Calculated properties

Formula	Theory	Remark	Result
a single Cu adatom on Ta(110) with Pt in a quarter of its top layer	transition-state theory on RPBE with r2SCAN+rVV10's prefactor	not checked against measurements; the added element's arrangement is assumed	single-path hopping rate in the most favorable direction at 25 °C 1.7e+06 s⁻¹; single-path hopping rate in the most favorable direction at 100 °C 3e+07 s⁻¹; single-path hopping rate in the most favorable direction at 250 °C 7.6e+08 s⁻¹; single-path hopping rate in the most favorable direction at 400 °C 4.6e+09 s⁻¹
single adsorbed Al atom on Al(111) surface-alloyed with Cu to 25% of the top layer	transition-state theory on r2SCAN+rVV10	not checked against measurements; the added element's arrangement is assumed	single-path hopping rate in the most favorable direction at 25 °C 12 s⁻¹; single-path hopping rate in the most favorable direction at 100 °C 2800 s⁻¹; single-path hopping rate in the most favorable direction at 250 °C 1.4e+06 s⁻¹; single-path hopping rate in the most favorable direction at 400 °C 4.4e+07 s⁻¹
a single Pb adatom on Si(111), with one Cl on each top Si atom	transition-state theory on HSE06//r2SCAN+rVV10 with r2SCAN+rVV10's prefactor	the same calculation in r2SCAN+rVV10 missed its lab check on barriers; the program warned about an electronic state	single-path hopping rate in the most favorable direction at 25 °C 350000 s⁻¹; single-path hopping rate in the most favorable direction at 100 °C 8.3e+06 s⁻¹; single-path hopping rate in the most favorable direction at 250 °C 3.1e+08 s⁻¹; single-path hopping rate in the most favorable direction at 400 °C 2.3e+09 s⁻¹
a single W adatom on two layers of pseudomorphic Cu on W(110)	transition-state theory on PBEsol	not checked against measurements; the adatom is metastable, as it's lower once it enters or rearranges the surface; the adatom is partly embedded, or the surface buckles under it; probably depends on the cell's size; functionals disagree on its spin; the added element's arrangement is assumed; the prefactor is assumed, and may be tenfold off	single-path hopping rate in the most favorable direction at 25 °C 32000 s⁻¹; single-path hopping rate in the most favorable direction at 100 °C 1.9e+06 s⁻¹; single-path hopping rate in the most favorable direction at 250 °C 2.1e+08 s⁻¹; single-path hopping rate in the most favorable direction at 400 °C 3e+09 s⁻¹
H adatom on single-layer 1T-SnS2	transition-state theory on HSE06//r2SCAN+rVV10 with r2SCAN+rVV10's prefactor	the same calculation in r2SCAN+rVV10 missed its lab check on barriers; the program warned about an electronic state; may depend on the cell and k-mesh	single-path hopping rate in the most favorable direction at 25 °C 9.9e+06 s⁻¹; single-path hopping rate in the most favorable direction at 100 °C 1.5e+08 s⁻¹; single-path hopping rate in the most favorable direction at 250 °C 3.6e+09 s⁻¹; single-path hopping rate in the most favorable direction at 400 °C 2.1e+10 s⁻¹
Pd adatom on Ir(100)	transition-state theory on PBEsol with r2SCAN+rVV10's prefactor	the same calculation in r2SCAN+rVV10 missed its lab check on barriers	single-path hopping rate in the most favorable direction at 25 °C 0.0015 s⁻¹; single-path hopping rate in the most favorable direction at 100 °C 1.8 s⁻¹; single-path hopping rate in the most favorable direction at 250 °C 5600 s⁻¹; single-path hopping rate in the most favorable direction at 400 °C 490000 s⁻¹
isolated Al adatom on single-layer hexagonal BN	transition-state theory on HSE06//r2SCAN+rVV10 with r2SCAN+rVV10's prefactor	the same calculation in r2SCAN+rVV10 missed its lab check on barriers; only a scale, as the barrier is under 3 kT	single-path hopping rate in the most favorable direction at 25 °C 5.8e+11 s⁻¹; single-path hopping rate in the most favorable direction at 100 °C 6.7e+11 s⁻¹; single-path hopping rate in the most favorable direction at 250 °C 8.1e+11 s⁻¹; single-path hopping rate in the most favorable direction at 400 °C 8.9e+11 s⁻¹
Rh adatom on Pt(111)	transition-state theory on r2SCAN+rVV10	this method missed its lab check on barriers; only a scale, as the barrier is under 3 kT	single-path hopping rate in the most favorable direction at 400 °C 1e+11 s⁻¹
W monomer on Mo(110) with a quarter of the first-layer atoms replaced by Zr	transition-state theory on RPBE with r2SCAN+rVV10's prefactor	not checked against measurements; the added element's arrangement is assumed	single-path hopping rate in the most favorable direction at 25 °C 1.7e-22 s⁻¹; single-path hopping rate in the most favorable direction at 100 °C 1.3e-15 s⁻¹; single-path hopping rate in the most favorable direction at 250 °C 9e-08 s⁻¹; single-path hopping rate in the most favorable direction at 400 °C 0.0020 s⁻¹
a single Al adatom on monolayer MoSe2	transition-state theory on r2SCAN+rVV10	this method missed its lab check on barriers	single-path hopping rate in the most favorable direction at 25 °C 6.9e+08 s⁻¹; single-path hopping rate in the most favorable direction at 100 °C 4.3e+09 s⁻¹; single-path hopping rate in the most favorable direction at 250 °C 3.5e+10 s⁻¹; single-path hopping rate in the most favorable direction at 400 °C 1.1e+11 s⁻¹
Ir/ZrN(100) (single adatom, bare surface)	transition-state theory on rev-vdW-DF2	the same calculation in r2SCAN+rVV10 missed its lab check on barriers; the program warned about an electronic state; the prefactor is assumed, and may be tenfold off	single-path hopping rate in the most favorable direction at 25 °C 3.5 s⁻¹; single-path hopping rate in the most favorable direction at 100 °C 1300 s⁻¹; single-path hopping rate in the most favorable direction at 250 °C 1.1e+06 s⁻¹; single-path hopping rate in the most favorable direction at 400 °C 5.2e+07 s⁻¹
individual platinum atom adsorbed on the (100) surface of copper under an equibiaxial compressive strain of 1.5%	transition-state theory on r2SCAN+rVV10	not checked against measurements	single-path hopping rate in the most favorable direction at 25 °C 0.00013 s⁻¹; single-path hopping rate in the most favorable direction at 100 °C 0.24 s⁻¹; single-path hopping rate in the most favorable direction at 250 °C 1300 s⁻¹; single-path hopping rate in the most favorable direction at 400 °C 150000 s⁻¹